{"compound": "capacitor stack at 0 V (film: wurtzite Al0.67Sc0.33N (0001), both electrodes: Ru (0001))", "system": "8 cation planes thick, ordered alloy with zigzag chains of the rarer cation, hcp Ru strained to fit the film, abrupt single-domain model, with 1 N added for each outermost cation at its top interface, polarized toward the top interface", "method": "r2SCAN+rVV10", "remark": "not checked against measurements", "out-of-plane polarization at the film center normalized to the bulk value [%]": 103}
{"compound": "short-circuited Ru(0001)/ZrO2(111)/Ru(0001) capacitor with a polar Pca2_1 film", "system": "6 cation planes thick, hcp Ru strained to fit the film, abrupt single-domain model, polarization counted from cubic fluorite, with 1/2 O added and 1/2 H added for each outermost cation at its top interface, polarized toward the top interface", "method": "r2SCAN+rVV10", "remark": "not checked against measurements", "out-of-plane polarization at the film center normalized to the bulk value [%]": 127}
{"compound": "TiN/o-ZrO2/TiN stack in short circuit ((001)-oriented Pca2_1 film, Ti-terminated (111) electrodes)", "system": "8 cation planes thick, rock-salt TiN strained to fit the film, abrupt single-domain model, polarization counted from cubic fluorite, with 1/2 F added for each outermost cation at its top interface, polarized away from the top interface", "method": "r2SCAN+rVV10", "remark": "not checked against measurements; a band edge is near the Fermi level in r2SCAN+rVV10, so carriers may spill into the film", "out-of-plane polarization at the film center normalized to the bulk value [%]": 88}